First-principles data

Al6TeO12 (space group R-3) was studied in PET-OMat-S+D3(BJ) (machine-learned potential), where its elastic constant C44 equals 145.7 GPa, its Poisson's ratio (Hill average) equals 0.278, its longitudinal speed of sound in a polycrystal equals 9.003 km/s, its transverse speed of sound in a polycrystal equals 4.995 km/s and its elastic Debye temperature equals 791.0 K.
Ta2O5 (space group Cmmm) (+1% equibiaxial strain in (100)) was studied in PET-MAD-S 1.6 (machine-learned potential), where its energy relative to the unstrained cell equals 4.072 meV/atom and its mean in-plane stress, positive in tension equals 4.646 GPa.
hexagonal diamond Si (space group P63/mmc) was studied in CHGNet 0.3.0 (machine-learned potential), where its elastic constant C44 equals 46.67 GPa, its Poisson's ratio (Hill average) equals 0.266, its Vickers hardness (empirical estimate) equals 7.075 GPa, its longitudinal speed of sound in a polycrystal equals 7.999 km/s, its transverse speed of sound in a polycrystal equals 4.519 km/s and its elastic Debye temperature equals 548.3 K. In experiments on Si (Fd-3m), the Poisson's ratio is 0.28 (298 K), the microindentation hardness is 1150 kgf/mm², the longitudinal speed of sound is 8.47 km/s and the transverse speed of sound is 5.84 km/s (approximate). In experiments on Si (phase not stated), the Debye temperature is 645 K (low temperature limit).
Within GW (G0W0@PBE), Al4PAs2Sb (space group Pmm2) (+2.4% [100] uniaxial strain) is found to have a computed band gap of 1.43 eV.
Within LDA, a sheet of SnGeTe2 (+1% biaxial strain in its plane) (remark: doubtful) is found to have a mean electron mass of 0.12 electron masses.
Within PBE, Ti3PtSi4 (space group P21/m) is found to have a volume of 15.0 Å³ per atom.
Ni2InAs (space group Pmn21) was studied in MACE-MPA-0 (machine-learned potential), where its energy of formation equals -0.22 eV per atom.
Within GFN1-xTB (tight binding), Co3PdSi8 (space group Pmmm) is found to have a lowest optical phonon at the zone centre (negative if imaginary) of 44.68 cm⁻¹.